Crystal	Symmetry	System	Method	Remark	Result
Sn4Al2Sr3	No. 12	-	r²SCAN	-	lowest optical phonon at the zone centre (negative if imaginary) 45.87 cm⁻¹
AuRhTa	No. 107	-	N12	-	formation energy -0.32 eV/atom
Ga2Ru3Ta3	No. 160	-	HSEsol	-	density of states within about 0.2 eV of the Fermi level 0.407 states/eV per atom
Zn3AsCl2Br	Pm	-	MACE-MPA-0 (machine-learned potential)	-	bulk modulus 23 GPa
NbRu5CoAl5	I-4m2	at 12 GPa	HSE	-	density of states within about 0.4 eV of the Fermi level 0.312 states/eV per atom
Ni6VNb	No. 187	-	DFT-LDA	doubtful: it includes the strain energy of another functional's geometry	formation energy -0.28 eV/atom
FeRuCe	No. 74	-	PET-OMat-S (machine-learned potential)	-	lowest optical phonon at the zone centre (negative if imaginary) 86.20 cm⁻¹
Al2Zr5C3	No. 166	-	DFT-LDA	-	formation energy -0.78 eV/atom